First-principles data

With r2SCAN on HSE06 geometries, we obtain for Bi on Si's site in beta-Si3N4 in P63/m (charge -2, spin 1/2, about Cs symmetry, nucleus: N with 3 Si at 1.73 to 1.77 Å, 3.06 Å from the atom with the most spin, mean of 2 alike) a ¹⁴N quadrupole coupling constant e²qQ/h of -2.24 MHz and a ∫(ρ↑ − ρ↓) dV over the atom's Voronoi cell of 0.037 electrons.
Calculations on F on N's site next to Mg on Ga's site in wurtzite GaN in P63mc (charge 0, spin 1/2, about C1 symmetry, nucleus: N with 4 Ga at 1.93 to 1.95 Å, 1.95 Å from the atom with the most spin) with r2SCAN on HSE06 geometries (remark: this charge is never the stable one) yield a ¹⁴N quadrupole coupling constant e²qQ/h of -0.11 MHz and a ∫(ρ↑ − ρ↓) dV over the atom's Voronoi cell of 0.080 electrons.
Calculations on a N-on-O antisite paired with an O-on-N antisite in orthorhombic N2 O1 Si2 in Cmc21, #36 (charge +1, spin 1/2, about C1 symmetry, nucleus: N with 3 Si at 1.71 to 1.73 Å, 2.76 Å from the atom with the most spin) with r2SCAN on HSE06 geometries yield a ¹⁴N quadrupole coupling constant e²qQ/h of -1.80 MHz and a ∫(ρ↑ − ρ↓) dV over the atom's Voronoi cell of 0.043 electrons.
With r2SCAN on HSE06 geometries, we obtain for Si on Al's site next to interstitial N in wurtzite AlN in P63mc (charge +1, spin 1/2, about Cs symmetry, nucleus: N with 1 N at 1.35 Å and 3 Al at 1.88 to 1.96 Å, 1.35 Å from the atom with the most spin) a ¹⁴N quadrupole coupling constant e²qQ/h of -4.41 MHz and a ∫(ρ↑ − ρ↓) dV over the atom's Voronoi cell of 0.318 electrons.
With r2SCAN on HSE06 geometries, we obtain for Hf replacing Y paired with N replacing O in cubic Y2O3 in Ia-3, #206 (charge -1, spin 1/2, on the Y site with 6 O at a mean 2.28 Å, about C1 symmetry, nucleus: N with 1 Hf at 2.03 Å and 3 Y at 2.31 to 2.34 Å, part of the defect, 5.4 Å from the atom with the most spin) (remark: the sign means little, as η is near 1) a ¹⁴N quadrupole coupling constant e²qQ/h of -0.94 MHz.
With r2SCAN on HSE06 geometries, we obtain for Li on Ga's site next to N on O's site in beta-Ga2O3 in C2/m (charge +2, spin 1/2, on the Ga site with 4 O at a mean 1.84 Å and the O site with 3 Ga at a mean 1.87 Å, about C1 symmetry, nucleus: N with 2 O at 1.33 to 1.34 Å, 1 Ga at 2.06 Å and 1 Li at 2.15 Å, part of the defect and with the most spin) a ¹⁴N quadrupole coupling constant e²qQ/h of 4.49 MHz and a ∫(ρ↑ − ρ↓) dV over the atom's Voronoi cell of 0.548 electrons.
With r2SCAN on HSE06 geometries, we obtain for Ga on In's site next to N on O's site in bixbyite In2O3 in Ia-3 (charge +2, spin 1/2, on the In site with 6 O at a mean 2.19 Å, about C1 symmetry, nucleus: N with 1 O at 1.36 Å, 1 Ga at 1.92 Å and 1 In at 2.54 Å, part of the defect and with the most spin) a ¹⁴N quadrupole coupling constant e²qQ/h of -5.06 MHz and a ∫(ρ↑ − ρ↓) dV over the atom's Voronoi cell of 0.702 electrons.
Calculations on vanadium replacing B in cubic BN (charge -1, spin 3/2, about C3v symmetry, nucleus: N with 3 B at 1.50 to 1.51 Å and 1 V at 1.86 Å, 1.86 Å from the atom with the most spin, mean of 3 alike) with r2SCAN on HSE06 geometries yield a ¹⁴N quadrupole coupling constant e²qQ/h of -2.41 MHz and a ∫(ρ↑ − ρ↓) dV over the atom's Voronoi cell of 0.040 electrons.